DFT results

We ran PBEsol on ordered GeS0.5Te0.5 (010) in Cm, monoclinic (8.0 Å thick film) and found that its mean distance to the closest neighbouring atom is 2.533 Å, its z_max − z_min of the slab's atomic positions is 6.308 Å and its minimum distance between any two atoms is 2.435 Å.
We ran PBE on La1 Sb1 Te1 (100) in P4/nmm, tetragonal (11.1 Å thick film) and found that its E_vac − EF is 4.36 eV.
When a Ga-for-Al substitution (next to 6 Al, 2 Co, 2 Rh and 4 Ru) in Al6 Co1 Rh1 Ru4 in P4mm, tetragonal (x_Ga = 16.7%) is calculated with r2SCAN+rVV10 (remark: doubtful), the density of states N(E) averaged over approximately EF ± 0.4 eV is 0.484 states/eV per atom.
When a Cd-for-Al substitution (site 1 of 3) in ordered Sc0.25Al0.75N in P3m1, trigonal (on 1 of 12 sublattice sites) is calculated with PBEsol, the maximum spin magnetic moment on a single atom is 0.209 Bohr magnetons.